First-principles data

Calculations on Li2Cd2PSb (R3m) with HSE06 hybrid DFT yield a computed smallest direct gap of 0.377 eV and a hole mass (harmonic mean over directions) of 0.134 m_e.
With HSE06 hybrid DFT, we obtain for CsKO2 (C2/c) a computed band gap of 3.57 eV.
Calculations on Ti2Au2C (R-3m) with HSE12s+SOC yield a computed band gap of 0.00 eV.
With SevenNet-l3i5 (machine-learned potential), we obtain for fluorite-type SnO2 (Fm-3m) an energy relative to the Pnma structure of 109.2 meV/atom.
Calculations on Gd3NiAg2 (P4/mmm) with HSE06 hybrid DFT yield a net moment of 3.74 μB/atom.
Calculations on ZrSn2C3 (Imm2) with GGA-PBEsol yield a volume of 16.1 Å³/atom.
With HSE06 hybrid DFT, we obtain for CdMg7O8 (P3m1) a computed band gap of 4.09 eV.
With r²SCAN+rVV10+SOC, we obtain for BaMgAu (P4/nmm) (remark: doubtful: it relaxed to a cell whose proportions differ from the given one's by over 8%) an energy of formation of -0.57 eV/atom.
Calculations on LaAuPd2 (R3m) (cell parameters taken from LaAuCu2) with GGA-PBEsol yield a density of states within about 0.2 eV of the Fermi level of 0.578 states/eV per atom and a mean Fermi velocity of 3.798 10⁵ m/s.
Calculations on CsKTl2Pb2 (P4mm) with AM05 yield a volume of 39.6 Å³/atom.
Calculations on Hf2SiP3 (P-4m2) with r2SCAN meta-GGA yield a density of states within about 0.2 eV of the Fermi level of 0.250 states/eV per atom, a Drude plasma energy (mean over directions) of 4.147 eV, a Drude plasma energy (in the basal plane) of 4.901 eV, a Drude plasma energy (along c) of 1.886 eV, a resistivity times mean free path, ρλ (mean over directions) of 20.92 10⁻¹⁶ Ω m² and a resistivity times mean free path, ρλ (in the basal plane) of 15.30 10⁻¹⁶ Ω m².
With GGA-PBEsol, we obtain for RbCdP (P63/mmc) (cell parameters taken from KCdP) a computed smallest direct gap of 0.458 eV.
Calculations on TaRh2B4 (Immm) (+1.5% axial strain in the [001] direction) with r2SCAN meta-GGA yield a lowest optical phonon at the zone centre (negative if imaginary) of 112.5 cm⁻¹.
Calculations on RhAg3Zn4 (P4/mmm) with HISS+SOC yield a computed band gap of 0.00 eV.
With HSE06+D3(BJ), we obtain for CoRh3O8 (R-3m) (remark: doubtful) a volume of 10.9 Å³/atom.
Calculations on Zr2TaNbO8F2 (P2) ((001) in-plane biaxial strain of +0.75%) with r2SCAN meta-GGA yield an energy relative to the unstrained cell of 1.475 meV/atom and a mean in-plane stress, positive in tension of 2.344 GPa.